Si(100)-(2×1), with one F on each dimer atom, etch step F2(g) → F (on a further Si and a further Si) + F (on the site's own Si), with the surface's Si-Si parted (the first reaction of F2 near the Si-Si back bond of (*Si)2SiF2; once the site has reacted with 1 F2), 1.18 nm² cell | r2SCAN+rVV10 (remark: the saddle may be that of another motion) | F-F interatomic distance at the saddle point, a bond the reaction breaks: 1.41 angstrom | lower bound on the magnitude of the transition-state imaginary frequency: 58 cm-1
Si0.5Ge0.5(100)-(2×1), with one F on each dimer atom, etch step F2(g) → F (on a further Si) + F (on the site's own Si and its neighbour Ge), with the surface's Si-Ge parted (the first reaction of F2 near the Si-Si back bond of (*Ge)(*GeF)(*Si)SiF), at a site with one Si that starts bonded to F at 1.59, Si at 2.35, Ge at 2.39 and Ge at 2.47 Å, 1.22 nm² cell | r2SCAN+rVV10 (remark: one random arrangement of the alloy; the saddle may be that of another motion) | scissile F–F bond length in the transition-state geometry: 1.40 angstrom